crystal & space group & system & theory & remark & result \\
\hline
TaMoN2 & P-3m1 & (10-10) surface, 10.0 Å film & DFT-PBE & - & average nearest-neighbor distance 2.146 Å; slab thickness between the outermost nuclei 8.797 Å; closest atom–atom distance 2.092 Å \\
ordered Cd0.5Zn0.5S0.5Se0.5 & P3m1 & (11-20) slab, film 6.1 angstroms in thickness & DFT-PBEsol & - & average nearest-neighbor distance 2.356 Å; slab thickness between the outermost nuclei 4.352 Å; closest atom–atom distance 2.241 Å \\
MoReS2Se2 & Cm & ultrathin sheet, 1L nanosheet & PBE+D3(BJ) & - & average nearest-neighbor distance 2.432 Å; geometric thickness (center to center of the outermost atoms) 3.449 Å; lattice parameter a 3.153 Å; b 5.583 Å \\
Pt2NiTe3 & C2/m & (100) slab, film 8.3 angstroms in thickness & DFT-PBEsol & - & average nearest-neighbor distance 2.513 Å; slab thickness between the outermost nuclei 6.021 Å \\
ordered MgS0.5Se0.5 & R-3m & (11-20) slab, film 9.4 angstroms in thickness & DFT-PBEsol & - & average nearest-neighbor distance 2.556 Å; slab thickness between the outermost nuclei 7.877 Å; closest atom–atom distance 2.450 Å \\
BaSb2 & C2/m & (010) slab, film 5.1 angstroms in thickness & DFT-PBE & - & average nearest-neighbor distance 3.060 Å; slab thickness between the outermost nuclei 2.519 Å; closest atom–atom distance 2.780 Å \\
ScVB2 & Pmn2_1 & (100) slab, film 7.6 angstroms in thickness & DFT-PBEsol & - & average nearest-neighbor distance 2.001 Å; slab thickness between the outermost nuclei 6.641 Å; closest atom–atom distance 1.712 Å \\
SiO2 & Pna2_1 & (010) slab, film 7.1 angstroms in thickness & DFT-PBE & - & average nearest-neighbor distance 1.589 Å; slab thickness between the outermost nuclei 6.134 Å; closest atom–atom distance 1.524 Å \\
Al2CO & P-6m2 & (11-20) slab, film 8.6 angstroms in thickness & DFT-PBEsol & - & average nearest-neighbor distance 1.935 Å; slab thickness between the outermost nuclei 7.161 Å; closest atom–atom distance 1.886 Å \\
chalcopyrite CuAlS2 & - & (110) slab, film 7.4 angstroms in thickness & DFT (r2SCAN) & - & average nearest-neighbor distance 2.214 Å; slab thickness between the outermost nuclei 6.304 Å; closest atom–atom distance 2.150 Å \\
CdCl2 & R-3m & sheet, 2 layers & r²SCAN+D3(BJ) & - & average nearest-neighbor distance 2.643 Å; geometric thickness (center to center of the outermost atoms) 8.779 Å; average layer spacing d_avg 5.882 Å \\
hexagonal InN & - & (11-20) slab, film 5.4 angstroms in thickness & DFT-PBE & - & average nearest-neighbor distance 2.109 Å; slab thickness between the outermost nuclei 3.664 Å; closest atom–atom distance 2.081 Å \\
Mg2Pb & Fm-3m & (110) surface, 19.6 Å film & DFT-PBE & - & average nearest-neighbor distance 2.971 Å; slab thickness between the outermost nuclei 17.64 Å; closest atom–atom distance 2.919 Å \\
ordered Ge0.5SiSn0.5C & Cm & (010) slab, film 7.0 angstroms in thickness & DFT-PBE & - & average nearest-neighbor distance 1.979 Å; slab thickness between the outermost nuclei 6.394 Å; closest atom–atom distance 1.789 Å \\
NaY2ScS4 & C2/m & (010) surface, 5.8 Å film & DFT-PBE & - & average nearest-neighbor distance 2.625 Å; slab thickness between the outermost nuclei 4.118 Å; closest atom–atom distance 2.478 Å \\
BiSbTe3 & P2/m & ultrathin sheet, 1L nanosheet & r²SCAN+D3(BJ) & - & average nearest-neighbor distance 3.039 Å; geometric thickness (center to center of the outermost atoms) 7.503 Å; lattice parameter a 4.314 Å; b 7.493 Å \\
HfSnSe4 & P2/m & ultrathin sheet, 2L & PBE+D3(BJ) & - & average nearest-neighbor distance 2.686 Å; geometric thickness (center to center of the outermost atoms) 9.326 Å; average layer spacing d_avg 6.129 Å \\
ordered Sb2S1.5Te1.5 & Cm & ultrathin sheet, 2L & PBE+D3(BJ) & - & average nearest-neighbor distance 2.768 Å; geometric thickness (center to center of the outermost atoms) 17.02 Å; average layer spacing d_avg 9.698 Å \\
BiNbC2 & R3m & ultrathin sheet, 3L & PBE+D3(BJ) & - & average nearest-neighbor distance 2.117 Å; geometric thickness (center to center of the outermost atoms) 17.98 Å; average layer spacing d_avg 7.154 Å \\
IrNiGe2 & Pmn2_1 & (100) slab, film 7.3 angstroms in thickness & DFT-PBE & - & average nearest-neighbor distance 2.399 Å; slab thickness between the outermost nuclei 5.595 Å; closest atom–atom distance 2.355 Å \\
Hf2RuNi & P4/mmm & (110) surface, 9.1 Å film & DFT-PBE & - & average nearest-neighbor distance 2.635 Å; slab thickness between the outermost nuclei 6.942 Å; closest atom–atom distance 2.584 Å \\
NaCl-type AgCl & - & (110) slab, film 15.4 angstroms in thickness & DFT-PBEsol & - & average nearest-neighbor distance 2.661 Å; slab thickness between the outermost nuclei 13.60 Å; closest atom–atom distance 2.608 Å \\
BaSn & Cmcm & (001) slab, film 4.7 angstroms in thickness & DFT-PBE & - & average nearest-neighbor distance 3.238 Å; slab thickness between the outermost nuclei 2.609 Å; closest atom–atom distance 2.840 Å \\
Y5Ru2 & C2/c & (001) slab, film 3.6 angstroms in thickness & DFT-PBEsol & - & average nearest-neighbor distance 2.646 Å; slab thickness between the outermost nuclei 3.275 Å; closest atom–atom distance 2.588 Å \\
Pb3SSeTe & P3m1 & (11-20) slab, film 4.3 angstroms in thickness & DFT (LDA) & - & average nearest-neighbor distance 2.757 Å; slab thickness between the outermost nuclei 2.276 Å; closest atom–atom distance 2.666 Å \\
YCrO3 & Pnma & (100) surface, 5.6 Å film & DFT-PBE & not the ground state & average nearest-neighbor distance 1.969 Å; slab thickness between the outermost nuclei 4.652 Å; closest atom–atom distance 1.892 Å \\
In3PAsSb & Imm2 & (100) surface, 4.3 Å film & DFT (LDA) & - & average nearest-neighbor distance 2.544 Å; slab thickness between the outermost nuclei 4.262 Å; closest atom–atom distance 2.452 Å \\
half-Heusler LiCdAs & - & (110) slab, film 11.2 angstroms in thickness & DFT-PBE & - & average nearest-neighbor distance 2.705 Å; slab thickness between the outermost nuclei 9.318 Å; closest atom–atom distance 2.670 Å \\
CoNi2Si6 & P-3m1 & (11-20) slab, film 3.8 angstroms in thickness & DFT-PBE & - & average nearest-neighbor distance 2.303 Å; slab thickness between the outermost nuclei 2.110 Å; closest atom–atom distance 2.282 Å \\
WMo2C3 & P-6m2 & (11-20) surface, 7.2 Å film & DFT (LDA) & - & average nearest-neighbor distance 2.093 Å; slab thickness between the outermost nuclei 5.572 Å; closest atom–atom distance 2.013 Å \\
WSSe & P-3m1 & ultrathin sheet, 1L nanosheet & PBE+D3(BJ) & - & average nearest-neighbor distance 2.455 Å; geometric thickness (center to center of the outermost atoms) 3.261 Å; lattice parameter a 3.221 Å \\
α-AgF2 & Pbca & sheet, 1 layer & r²SCAN+D3(BJ) & - & average nearest-neighbor distance 2.087 Å; geometric thickness (center to center of the outermost atoms) 1.821 Å; lattice parameter a 3.778 Å; b 5.935 Å \\